tetragonal Sn2TiO4 (P4_2/mbc, #135), +1.5% strain applied along the [110] axis / mBEEF / effective mass of electrons: 1.30 mₑ
tetragonal Sr3In2O5Se (P4/mmm, #123) / DFT-PBEsol / effective mass of electrons: 0.19 mₑ